SrLa4Si3O13 [P63], (10-12) surface by r2SCAN -> surface energy σ 1.11 J m-2
orthorhombic Co5 Fe1 [Cmmm, no. 65] by r2SCAN, for the best-conducting or the mean polarisation -> lowest plasmon energy for the most conductive or the average polarisation 12.06 eV
tetragonal Mn5 O13 Sr5 [P4/m, no. 83] by r2SCAN+U -> bulk modulus K 134 GPa
In7AlAs8 [F-43m], temperature: 900, bands: hse06, doping: 19 by Boltzmann transport at a constant relaxation time (r2SCAN's bands fitted to HSE06's, with spin-orbit coupling) -> S (p = 10¹⁹ cm⁻³, T = 900 K, constant τ) 429 μV K⁻¹, m*$_{cond}$ (10¹⁹ holes/cm³, 900 K) 0.56 m_e, N$_v$*K* (p-type, 10¹⁹ cm⁻³, 900 K) 2.3, p-type power factor maximised over carrier concentration at 900 K for a 10 fs scattering time 45.0 μW/(cm K²), doping-optimized p-type power factor along the most favorable axis at 900 K for a 10 fs scattering time 45.0 μW/(cm K²), peak σS² along the most favourable axis relative to σS² along the least favourable axis at equal p-type doping (900 K) 1.0